Computed values

According to ωB97M-V/SMD//B3LYP-D4, the intermediate that forms when the F⁻ ion cleaves the Ti–O bond of an aqueous Ti(OH)<sub>3</sub>-OTi(OH)<sub>3</sub> cluster representing TiO<sub>2</sub> (1 further explicit water, etchant at 1 mol/L, a path on which the metal first binds the new group; at this point: with the bond whole and a new group other than water on the metal) has a Ti-O Wiberg bond order (bond to the leaving group) of 0.77, an intrinsic atomic orbital charge on the central Ti of 1.46 e, an intrinsic atomic orbital charge on the leaving O of -0.80 e and a Ti-F Wiberg bond order (new bond) of 0.67.
According to RPBE at r2SCAN's lattice, C at the O position adjacent to F at the O position (C<sub>O</sub>–F<sub>O</sub>) in bixbyite indium oxide (space group Ia-3) (charge -1, C1 symmetry, local vibrational mode: the highest of 3) (remark: its lab check passed, but had no case like this) has a harmonic wavenumber of 752 cm-1.
According to DD-PBE0 on HSE06 geometries, Hf at the Al position adjacent to Si at the Al position (Hf<sub>Al</sub>–Si<sub>Al</sub>) in aluminum nitride (AlN) (charge -1, spin 1/2, about Cs symmetry, nucleus: Hf with 5 N at 2.00 to 2.93 Å and 1 Si at 2.58 Å, part of the defect and with the most spin) has a net spin on the atom (in its Voronoi cell) of 0.367 electrons.
According to harmonic transition-state theory on RPBE//rev-vdW-DF2, the reaction Ni(CH3N(CH3)CH2C(CH3)O)(dmap)* → Ni(dmap)* + CH3N(CH3)CH2C(CH3)O* on Al-terminated Ni2Al3(10-11) (dmap: 1-dimethylamino-2-propoxide) (remark: a bond is so stretched that an adsorbate may be little more than its pieces) has a log10 of the forward rate constant in s⁻¹ (200 °C) of 6.0, a log10 of the forward rate constant in s⁻¹ (300 °C) of 7.4 and a log10 of the forward rate constant in s⁻¹ (400 °C) of 8.4.
At the r2SCAN level, a Ga atom (bonded to 6 O; 3.10 Å from the defect) at interstitial H (charge -1; as H on metal; nearest metals Ga at 1.6 Å, Ga at 1.8 Å, Zn at 2.8 Å, Ga at 3.1 Å and In at 3.2 Å) in a-In–Ga–Zn–O with cation ratio In:Ga:Zn = 1:4:1 (remark: not checked against measurements; a learned potential made the glass; usually not the lowest form at this charge; without the cell's charged background, about 0.2 eV higher per unit of positive charge; with the core hole its sign may differ) shows an initial-state Ga 1s binding-energy shift (relative to its element's mean in the defect-free film) of -0.09 eV and an initial-state Ga 1s binding-energy shift (relative to the same atom without the defect) of 0.05 eV.
According to BEEF-vdW on rev-vdW-DF2 geometries, an ordered monolayer of the thiol C6H6S (R-SH → RS* + H*, R = phenyl, H* on a surface anion) on bare rutile GeO2(110) (2.8 molecules per nm², 1 per cell) (remark: this kind of calculation missed its lab check; sensitive to the slab's thickness; such changes were mostly too negative) has a change in work function on coating (the step in the vacuum level, with no band bending) of -1.62 eV.
At the r2SCAN with HSE06 band edges + a polaron self-interaction correction level, Ba at the Zn position (Ba<sub>Zn</sub>) in Zn<sub>4</sub>SeS<sub>3</sub> (space group P-43m) (an ordered alloy, in the growth that favours it most, with chemical potentials relative to the elements of -4.69 eV for Ba and -1.62 eV for Zn) (remark: not converged with the cell's size; not checked against measurements) shows a formation energy with Fermi level at valence band top (charge +1) of 2.28 eV.
At the ωB97X-D3(BJ) level, the pre-reaction complex of the gas-phase protolysis Al(CH<sub>3</sub>)(OH)<sub>2</sub> + H<sub>2</sub>O → Al(OH)<sub>3</sub> + CH<sub>4</sub> (singlet) shows an entropy at 298 K and 1 bar relative to the separated reactants of -138.0 J/(mol K) and a total Hirshfeld charge on the first reactant's atoms of -0.26 e.
According to binary-encounter-Bethe (BEB) theory on G0W0 levels//ωB97X-D3(BJ), gaseous AsHMe (name: hydrido(methyl)arsenic) (remark: not checked against measurements) has an electron energy at the peak of the ionization cross section of 60 eV.
At the r2SCAN on HSE06 geometries level, Ca at the Hf position adjacent to S at the O position (Ca<sub>Hf</sub>–S<sub>O</sub>) in monoclinic hafnium oxide (charge +1, spin 1/2, on the O site with 3 Hf at a mean 2.08 Å, about C1 symmetry, nucleus: O with 1 S at 1.64 Å, 2 Hf at 2.19 to 2.26 Å and 1 Ca at 2.38 Å, 1.64 Å from the atom with the most spin) (remark: this charge is never the stable one) shows a quadrupole coupling eQVzz/h of ¹⁷O of -8.16 MHz and a net spin on the atom (in its Voronoi cell) of 0.144 electrons.
According to r2SCAN, Mo at the Ga position (Mo<sub>Ga</sub>) in gallium arsenide (GaAs) (in its lowest form at each charge) (remark: the spin is unsure) has a transition level above valence band (+1/0) of 0.69 eV, a pressure coefficient of the transition level's height above the valence band (+1/0) of -15 meV/GPa and a pressure coefficient of the transition level's depth below the conduction band (+1/0) of 125 meV/GPa.
According to rev-vdW-DF2 on r2SCAN+rVV10 geometries, one H2 molecule in HfAl<sub>2</sub>O<sub>5</sub> (amorphous) (at one cell's bottleneck, in a ring of 3 Al, 2 Hf and 5 O atoms, centred 1.85 Å from the nearest atom of the undisturbed glass, closest contact H to O 1.79 Å) (remark: not checked against measurements; a learned potential made the glass; for the intact gas, which may also react with the glass) has a barrier to permeation (highest point of the easiest path through the glass, relative to the free gas) of 1.51 eV and a barrier to diffusion (highest point of the easiest path through the glass, relative to the lowest site) of 1.30 eV.